First-principles data

crystal  symmetry  case  theory  remark  result
aqueous Si–N bond hydrolysis in the silicon nitride model cluster Si(NHSiH$_3$)$_2$(OH)-NHSiH$_3$ with assistance from H$_2$PO$_4$⁻  -  3 further explicit waters, etchant at 1 mol/L, associative path  PBE0-D3(BJ)/SMD//B3LYP-D4  this method missed its lab check; in ωB97M-V/SMD it lies below a neighboring minimum, so is no barrier from that side  relative Gibbs energy of TS3 (Si-N scission, 25 °C, separated reactants = 0) 37.5 kJ mol⁻¹
polar orthorhombic (Pca21) Hf$_{0.5}$Zr$_{0.5}$O$_2$ with Si on 6.25% of the cation sites  -  clamped to the polar phase's (001) plane at +1% biaxial strain, in its own lowest orientation, one quasi-random Hf15Zr15Si2O64 cell  PBEsol  not checked against measurements  ΔE relative to the m-phase film 52.3 meV per formula unit
anatase titanium dioxide  I4$_1$/amd  $\mathrm{Cu_{Ti}}$ defect  r2SCAN with HSE06 band edges  this method missed its lab check on levels  no-phonon line energy for hole trapping by the defect in charge state -2 1.98 eV; Franck–Condon shift for hole capture at charge -2 0.86 eV; mean energy of the phonons coupled to hole capture by a centre of charge -2 46 meV; Huang–Rhys factor (lower bound) for hole capture in the -2 charge state 18.9; classical activation barrier to radiationless hole capture at a centre of charge -2 0.36 eV; PL FWHM (300 K, hole capture, initial charge -2) 0.56 eV
a-Si$_2$N$_2$O surface with 1.7 NH$_2$ nm⁻², 3.4 OH nm⁻² and 3.4 NH nm⁻²  -  reaction O-H* + PH3 → O-PH2* + H2, 1.18 nm² cell  rev-vdW-DF2//r2SCAN+rVV10  not checked against measurements; its edge-sharing tetrahedra may be unusually reactive; one patch of a glass that a learned potential made; the slab has a lower form  overall energy change of reaction from isolated reactants to isolated products 0.12 eV
gas-phase reaction MnF3 → MnF2 + F  -  -  a collision-limit estimate on CCSD(T)//PBE0-D3(BJ)  not checked against measurements  upper limit of log10 k∞ (k∞ in s⁻¹) at 200 °C -16.5; upper limit of log10 k∞ (k∞ in s⁻¹) at 300 °C -10.9; upper limit of log10 k∞ (k∞ in s⁻¹) at 400 °C -6.9
orthorhombic Pca2_1 ZrO$_2$ doped with Ge on 3.12% of the cation sites, with uncompensated vacancies on 1.56% of the O sites  -  stress-free, one quasi-random Zr31GeO63 cell, single domain, axis 1 the long one and 3 along the polarization as counted from fluorite  LDA  not checked against measurements  piezoelectric tensor component d$_{33}$ -3.7 pm/V; piezoelectric tensor component d$_{31}$ -0.6 pm/V; piezoelectric tensor component d$_{32}$ -3.4 pm/V; piezoelectric tensor component d$_{15}$ -4.1 pm/V; piezoelectric tensor component d$_{24}$ 9.2 pm/V; piezoelectric strain coefficient d33,f of a laterally clamped film, along c -5.08 pm/V
gas-phase La(SiH$_3$)Cl$_2$ fragmenting into La(SiH$_3$)Cl and atomic chlorine  -  -  PBE0-D3(BJ)//ωB97X-D3(BJ)  not checked against measurements  bond dissociation energy at 0 K 5.24 eV
polar orthorhombic (Pca21) Hf$_{0.5}$Zr$_{0.5}$O$_2$ with Ce on 6.25% of the cation sites  -  (111) film at +2% biaxial strain, one quasi-random Hf15Zr15Ce2O64 cell, uniform polarization reversal with oxygen crossing the cation planes, through Pbcm  r2SCAN  the same calculation in r2SCAN+rVV10 missed its lab check; real films switch at far lower fields  intrinsic E$_c$ from the steepest slope of the path (forward) 16.2 MV/cm; intrinsic coercive field from the maximum slope of the switching path, backward 16.5 MV/cm
single Al impurity in carbon-doped silicon oxide (SiCOH) with 25% CH$_2$ bridging  -  charge 0, mean over cells' lowest sites  r2SCAN+rVV10 on r2SCAN geometries  not checked against measurements; the glass is a bond-switching model  solution energy relative to bulk Al 1.94 eV; solution energy relative to a free aluminum atom -1.80 eV
the reaction Al(Me-amd)I* → Al(Me-amd)* + I* on Al/Rh-terminated RhAl(110)  -  Me-amd: N,N'-dimethylacetamidinate  r2SCAN+rVV10//rev-vdW-DF2  this method puts whole depositions too far uphill; a pose with a barely broken bond is lower  ΔE$_{rxn}$ (species adsorbed separately) -0.44 eV
gaseous CrI2⁺  -  sextet, rearranged, cation of: chromium diiodide  ωB97X-D3(BJ)  -  energy of zero-point vibrations 0.039 eV
a vacancy of O at the head-to-tail 90° domain wall on (011) in polar orthorhombic (Pca21) HfO2  -  a twin that exchanges b and c, by the operation (a,c,b), charge 0, defect at (0.25, 0.75, 0.75) of the non-polar parent's cell, 3-fold O site, one defect per 74 Å² of wall  r2SCAN on r2SCAN+rVV10 geometries  not checked against measurements  unsigned energy difference of the defect between the two domains 0.001 eV
N interstitial at the asymmetric Σ75 (3 -4 0)/(2 -11 10) grain boundary in fcc Cu (misorientation 52.2°)  -  site ranked 3 of 90 from the most stable by a learned potential, 1.04 solute atoms per nm²  r2SCAN  not checked against measurements; may depend on the cell's size  segregation energy, E$_{seg}$ = E(segregated) − E(most stable site in bulk Cu) -0.69 eV
amorphous SiO2 with 4.1 OH per nm²  -  band of the Si-O stretch of OH bonded to Si (mixed with the motion of the slab's own bonds; the lower in wavenumber of 2 such; one mode per cell) at the reacting site before the step O-H* + SiPh(OMe)3 → O-SiPh(OMe)2* + MeOH, 1.5 nm² cell  r2SCAN+rVV10  not checked against measurements; one small patch, and a learned potential made the glass; less sure, as it couples to atoms that were held  per-cell infrared absorption intensity for light polarized normal to the surface 10 km/mol
reaction Rh(C2H4)2(acac)* → Rh(C2H4)2* + acac* on Rh(211) precovered with 11.2 B per nm²  -  1.78 nm² cell, acac: acetylacetonate  rev-vdW-DF2  this method missed its lab check on clean surfaces' barriers; DFT didn't follow the whole path  transition-state energy relative to the gas-phase reactant -2.14 eV
clean (0001) facet of α-phase Al$_2$O$_3$  -  ordered monolayer of the alcohol C18H38O (R-OH → RO* + H*, R = octadecyl, H* on a surface anion), 3.41 molecules per nm², 2 per cell  BEEF-vdW on rev-vdW-DF2 geometries  not checked against measurements  monolayer formation energy per molecule from the uncoated substrate and the vapor (negative values favorable) -2.63 eV
gaseous IrO2F  -  name: fluorodioxoiridium  ωB97M-V//ωB97X-D3(BJ)  -  O 2p contribution to the orbital occupied by the extra electron at the optimized anion geometry 52 %; Ir 5d contribution to the orbital occupied by the extra electron at the optimized anion geometry 46 %; r$_{rms}$ (added-electron orbital, anion at its optimized geometry) 1.4 Å
NiSi$_2$ (nickel disilicide)  -  (113) face, fluorite structure, unreconstructed, terrace ending in a whole Si-Ni-Si layer, vicinal to (111), second lowest-energy edge termination in PBEsol at midway chemical potentials, whose least coordinated atom is Si with 5 neighbours, with 1 more Si atom per period than the crystal and its terraces would have  r2SCAN+rVV10 on rescaled PBEsol geometries  not checked against measurements  workfunction 4.86 eV
amorphous In-Ga-Zn oxide (In:Ga:Zn = 1:3:2)  -  Ga atom (bonded to 4 O; 2.39 Å from the defect) at interstitial H (charge +1; as a hydroxyl; nearest metals Ga at 2.4 Å, Ga at 2.5 Å, Ga at 2.5 Å, Ga at 2.7 Å and In at 3.2 Å)  HSE06 on r2SCAN geometries  such values missed their lab check; a learned potential made the glass  ⁷¹Ga quadrupole coupling constant (C_Q) -18.3 MHz
atomic Cl on the Si-terminated WSi$_2$(112) surface (tetragonal phase)  -  -  rev-vdW-DF2  -  zero-point energy change on adsorption (ΔZPE) 0.03 eV; adsorbate net charge from Bader charge analysis -0.74 e; ΔΦ (after minus before adsorption) at one adsorbate per 1.24 nm² 0.22 eV; top harmonic vibrational frequency of the adsorbed species 314 cm^-1
interstitial F in amorphous In-Zn-O with an In/Zn atomic ratio of 5/1  -  at a site where it rests at charge -1 as a fluoride ion, with F bonded to In at 2.18 Å, In at 2.21 Å, In at 2.23 Å, Fermi level at the conduction band minimum, against ½F2  HSE06 (relaxed in HSE06)  a learned potential made the glass; not checked against measurements; one site in one model  charged-state formation energy (q = -1) -2.95 eV
aqueous cleavage of the Si-N bond of Si(NH2)-NH at a corner of the cage Si4(NH)6, whose other corners bear H (a cluster model of silicon nitride) by water  -  3 further explicit waters, in pure water, associative path  ωB97M-V/SMD//B3LYP-D4  this method missed its lab check; the change with temperature is unreliable; ωB97M-V's Si-N barriers are far below those from measured etch rates  overall free-energy barrier ΔG‡ (80 °C, largest climb from the reactants or any earlier minimum) 87.3 kJ mol⁻¹; log10 of the Eyring rate constant per bond (s⁻¹) in pure water at 80 °C 0.0; overall free-energy barrier ΔG‡ (160 °C, largest climb from the reactants or any earlier minimum) 100.9 kJ mol⁻¹; log10 of the Eyring rate constant per bond (s⁻¹) in pure water at 160 °C 0.8
otherwise H-terminated Si(110)  -  band of the antisymmetric Si-H stretch of SiH3 bonded to Si (one mode per cell) at the reacting site before the step SiH3* → SiH* + H2(g) (at two bonded surface atoms (Si-SiH3 and Si-H)), 1.3 nm² cell  rev-vdW-DF2  not checked against measurements  per-cell infrared absorption intensity for light polarized normal to the surface 0.0 km/mol
unsupported (111) nanosheet comprising 2 cationic layers of orthorhombic Pca21-Hf$_{0.5}$Zr$_{0.5}$O$_2$  -  polar axis c, Hf and Zr in alternate planes, with 4 H2O taken up on each face per 45 Å² cell  HSE06 on r2SCAN+rVV10 geometries  not checked against measurements; some molecules are loosely bound and turn easily; sensitive to the arrangement of H; the k-mesh can miss a band edge  ionization energy I at the face with positive polarization charge 6.45 eV; ionization potential of the negatively polarized surface 6.82 eV; electron affinity (positive polarization face) 0.95 eV; electron affinity of the negative polar surface 1.33 eV; computed band-gap energy (counting any surface states) 5.50 eV